We ran r²SCAN+rVV10 on Na3La2ScSe6 [#12] and found that its valence-band separation E_v1 − E_v2 is 0.00 eV.
When YAlGeO5 [#15] is calculated with r2SCAN, the valence-band separation E_v1 − E_v2 is 0.02 eV.